First-principles data

formula  space group  system  functional  remark  result
Co1 Fe4 Pt3 (100)  I4/mmm  slab thickness = 3.8 Å  HISS  doubtful: the cells may be in different spin or electronic states, so their differences needn't come from the stated change  DOS near E_F (about ±0.2 eV) 0.254 states/eV per atom; DOS spin polarization near E_F -13.25 %; maximum spin magnetic moment on a single atom 3.631 μ_B
SrCa2Ga2  P4/mbm  (100) surface, 12.3 Å film  v2-sregTM  doubtful  DOS near E_F (about ±0.2 eV) 0.874 states/eV per atom
Mo1 Ru2 (0001)  P63/mmc  slab thickness = 19.6 Å  WC  -  DOS near E_F (about ±0.2 eV) 1.033 states/eV per atom
LaRuIrGa2  I-4m2  (100) surface, 4.4 Å film  DFT-r2SCAN  -  DOS near E_F (about ±0.2 eV) 0.687 states/eV per atom